DFT results

rSCAN gives Ni2ReSi [#225] (with the lattice vectors of MnNi2Si) a DOS within ~0.2 eV of E_F of 0.759 states/eV per atom, an average Fermi velocity of 3.220 10⁵ m/s and a spin polarization near the Fermi level of -15.52 %.
optB86b-vdW gives ordered Zr0.5Ti0.5Cu [#38] ((100) plane strained biaxially by +1.6%, remaining dimensions unchanged) a DOS within ~0.2 eV of E_F of 1.200 states/eV per atom and an average Fermi velocity of 1.889 10⁵ m/s.
DFT (r2SCAN) predicts that ordered IrPtGe0.5Si1.5 [#6] ((001) plane strained biaxially by +2%, remaining dimensions unchanged) has a DOS within ~0.2 eV of E_F of 0.141 states/eV per atom, a total energy per atom referenced to zero strain of 16.29 meV atom⁻¹ and a half-trace of the in-plane stress tensor (compression negative) of 8.340 GPa.
DFT (r2SCAN) predicts that CoGe2Ni2PtSi2 [#6] (ε_biax = -0.5% in the (010) plane) has a DOS within ~0.2 eV of E_F of 0.276 states/eV per atom.
DFT (PBEsol) gives MoVN2 [P4/mmm] (remark: doubtful) a DOS within ~0.2 eV of E_F of 0.755 states/eV per atom.
DFT (LDA) predicts that disodium disulfide [#225] (under an applied pressure of 6 GPa) has a DOS within ~0.2 eV of E_F of 1.405 states/eV per atom, an average Fermi velocity of 2.669 10⁵ m/s and a ΔH relative to P63/mmc of 537.0 meV atom⁻¹.
DFT (r2SCAN) predicts that ordered Ta0.5Nb0.5N [#123] (remark: doubtful) has a DOS within ~0.2 eV of E_F of 0.438 states/eV per atom and an average Fermi velocity of 8.298 10⁵ m/s.
DFT (PBEsol) gives Ir3LaSi2 [#191] (remark: doubtful) a DOS within ~0.2 eV of E_F of 0.318 states/eV per atom.
DFT (LDA) gives GeSe4Ti [#65] a DOS within ~0.2 eV of E_F of 0.458 states/eV per atom.
DFT (PBEsol) predicts that CeIr5 [P6/mmm] (at 20 GPa) has a DOS within ~0.2 eV of E_F of 1.123 states/eV per atom.
DFT (PBE) gives SiTa [#119] (with the lattice vectors of SiGa) a DOS within ~0.2 eV of E_F of 0.585 states/eV per atom.
LAK gives GeSiCSn [Pmm2] (at 1.5 GPa) a DOS within ~0.2 eV of E_F of 0.228 states/eV per atom and an average Fermi velocity of 9.010 10⁵ m/s.
DFT (PBEsol) predicts that ZrTiGe2 [Pmma] (+1.5% shear strain between [010] and [001]) has a DOS within ~0.2 eV of E_F of 0.494 states/eV per atom, a total energy per atom referenced to zero strain of 0.487 meV atom⁻¹ and a σ_shear of 0.515 GPa.
rSCAN gives elemental silicon [#139] a DOS within ~0.2 eV of E_F of 0.371 states/eV per atom, an average Fermi velocity of 18.50 10⁵ m/s and a total energy relative to the beta-tin structure of 249.2 meV atom⁻¹.
DFT (PBE) gives copper dialuminide [#139] a DOS within ~0.2 eV of E_F of 0.343 states/eV per atom, an average Fermi velocity of 11.57 10⁵ m/s, a single-crystal elastic constant C11 of 159.4 GPa, a single-crystal elastic constant C12 of 79.93 GPa, a single-crystal elastic constant C13 of 55.49 GPa and a single-crystal elastic constant C33 of 165.8 GPa.
DFT (PBE) predicts that Au2CuIn3 [#156] has a DOS within ~0.2 eV of E_F of 0.376 states/eV per atom.
PBE+SOC gives Se [Pm-3m] a DOS within ~0.2 eV of E_F of 0.506 states/eV per atom and an average Fermi velocity of 15.23 10⁵ m/s.
DFT (LDA) gives IMnNiSb [#156] (with the lattice vectors of FeNiSbI) a DOS within ~0.2 eV of E_F of 0.567 states/eV per atom, an average Fermi velocity of 3.772 10⁵ m/s, a spin polarization near the Fermi level of -13.76 % and a highest spin magnetic moment among all atomic sites of 3.342 μB.
LAK gives Hf2TiC3 [Immm] (on the lattice of Hf2ZrC3) a DOS within ~0.2 eV of E_F of 0.117 states/eV per atom.
DFT (PBEsol) predicts that rock-salt indium(III) arsenide (ε_biax = +0.8% in the (111) plane) has a DOS within ~0.2 eV of E_F of 0.561 states/eV per atom, an average Fermi velocity of 8.485 10⁵ m/s, a total energy per atom referenced to zero strain of 0.882 meV atom⁻¹ and a half-trace of the in-plane stress tensor (compression negative) of 0.729 GPa.
DFT (PBEsol) gives CuGaOSe [#160] (under an applied pressure of 6 GPa) a DOS within ~0.2 eV of E_F of 0.377 states/eV per atom and an average Fermi velocity of 3.078 10⁵ m/s.
DFT (PBEsol) predicts that L11 PtCu [R-3m] has a DOS within ~0.2 eV of E_F of 0.419 states/eV per atom, an average Fermi velocity of 7.490 10⁵ m/s, a polarization-averaged intraband plasma energy of 7.080 eV, a free-carrier plasma energy in the ab plane of 7.944 eV, a c-axis Drude plasma frequency of 4.914 eV and a ρ × λ (directional average) of 7.993 10⁻¹⁶ Ω m².
DFT (PBEsol) predicts that ordered Hf0.75Zr0.25C [#123] has a DOS within ~0.2 eV of E_F of 0.144 states/eV per atom.
rSCAN gives InPd [#221] a DOS within ~0.2 eV of E_F of 0.337 states/eV per atom and an average Fermi velocity of 10.74 10⁵ m/s.